Simulation summary

Zr3PtCu2Al3 (space group P-62m, no. 189) by MACE-MPA-0 (machine-learned potential) -> frequency of the lowest Γ-point optical mode (negative values denote imaginary frequencies) 94.26 cm^-1
CaIrGa6 (space group P4/mmm) by LAK -> density of electronic states g(E) within roughly 0.4 eV on either side of the Fermi level 0.303 states/eV per atom
Pt5PdCu6(0 0 1) (space group P2/m, no. 10), film thickness 13.0 Å by HSE12s -> density of electronic states g(E) within roughly 0.2 eV on either side of the Fermi level 0.348 states/eV per atom
Hf6CN5 (space group R-3, no. 148), P_N (site 1 of 3), substitution level 1/20 by HSE06 hybrid DFT (remark: doubtful: it includes the strain energy of another functional's geometry) -> substitution energy 3.0 eV
Hf2ZrAgN (space group P4/mmm, no. 123) by r2SCAN meta-GGA -> density of electronic states g(E) within roughly 0.4 eV on either side of the Fermi level 0.486 states/eV per atom
LaRhAl5 (space group P4/mmm, no. 123), neutral La_Rh, cell size N_atoms = 28 by r2SCAN meta-GGA -> maximum atomic displacement in the host lattice 2.346 angstrom
cubic perovskite SrSiO3, Hf_Sr, substitution level 1/8 by revTPSS -> computed largest energy gap near the Fermi level 1.971 eV, computed ε(lowest unoccupied) − ε(highest occupied) 0.000 eV
In5Ge, (010)-oriented slab, thickness of about 8 Å, with substitution of the outermost In by Sn by r2SCAN meta-GGA (remark: doubtful) -> density of electronic states g(E) within roughly 0.2 eV on either side of the Fermi level 0.538 states/eV per atom